Calculated properties

Crystal, System, Theory, Mean distance moved by the anions relative to the cations [angstrom], Path-averaged dynamical charge of the anion [e]
polar orthorhombic (Pca21) Hf0.5Zr0.5O2 with La on 6.25% of the cation sites and compensating vacancies on 1.56% of the O sites, "(111) film at -1% biaxial strain, one quasi-random Hf15Zr15La2O63 cell, uniform polarization reversal with the polar and spacer layers swapping roles", r2SCAN+rVV10, 0.549, -1.96
wurtzite AlN with Er on 33.3% of the cation sites, "stress-free, one quasi-random Al32Er16N48 cell, uniform polarization reversal through the layered hexagonal structure", r2SCAN+rVV10, 1.109, -3.00